DFT results

Au1 Ge1 La1 [P63mc]; r²SCAN; modulus of rigidity: 43 GPa; Young's modulus (Y): 111 GPa
Ag2 Sn1 [P-3m1]; r2SCAN+rVV10; atomic volume: 19.8 Å^3/atom